DFT results

tetragonal TlGaF4 (I4/mcm)
functional: HSE06
computed E_g (direct): 5.42 eV

orthorhombic KLiZnCl4 (I222)
functional: r2SCANh
computed E_g (direct): 6.31 eV
density ρ: 2.29 g/cm^3
energy relative to the most stable decomposition products: 3 meV per atom

trigonal Sn2BrF3 (P-3m1)
functional: HSE06
computed E_g (direct): 3.38 eV
density ρ: 4.27 g/cm^3
energy relative to the most stable decomposition products: 13 meV per atom

orthorhombic Ti2N2BrCl (Pmm2)
functional: HSE06
computed E_g (direct): 1.60 eV

orthorhombic RbLi4GaO4 (C2221)
functional: HSE06
computed E_g (direct): 5.50 eV

Li5InTe4 (I-4)
functional: HSEsol
computed E_g (direct): 2.69 eV
density ρ: 4.15 g/cm^3
energy relative to the most stable decomposition products: 65 meV per atom

rhombohedral strontium nitride bromide (R-3m)
functional: HSE06
computed E_g (direct): 2.96 eV
density ρ: 4.56 g/cm^3

triclinic ferrous oxide (P-1)
functional: r2SCAN+U
computed E_g (direct): 1.76 eV

RhGe5P3 (P1)
functional: r2SCAN
computed E_g (direct): 0.84 eV

rhombohedral KHoO2 (R-3m)
functional: HSE06
remark: 4f levels left out
computed E_g (direct): 5.82 eV

cubic ZrRhP (F-43m)
functional: HSE06
computed E_g (direct): 2.32 eV

tetragonal Mg5CdP2N2 (P4/mmm)
functional: HSE06
computed E_g (direct): 1.99 eV

NaNbO2 (P63/mmc)
functional: r2SCANh
computed E_g (direct): 2.41 eV
density ρ: 5.68 g/cm^3
energy relative to the most stable decomposition products: -97 meV per atom

orthorhombic Li3AlS3 (C2221)
functional: HSE06
computed E_g (direct): 4.51 eV

Au5S2Br (Cmme)
functional: HSE06
computed E_g (direct): 1.82 eV

orthorhombic chromium(III) arsenite (Pnma)
functional: r2SCAN+U
computed E_g (direct): 1.56 eV